We ran DFT-r2SCAN on an O atom (bonded to 2 In, 1 Ga and 1 Zn; 2.74 Å from the defect) at an O vacancy (charge 0; the missing O was bonded to 1 In, 1 Ga and 1 Zn; nearest metals Ga at 1.5 Å, Zn at 1.8 Å, In at 1.8 Å, In at 3.4 Å and Zn at 3.4 Å) in amorphous InGaZnO4 (cooled at 3 K/ps) (remark: such values missed their lab check; a learned potential made the glass) and found that its ¹⁷O quadrupolar coupling constant C_Q is 4.74 MHz and its quadrupolar asymmetry parameter ηQ is 0.55.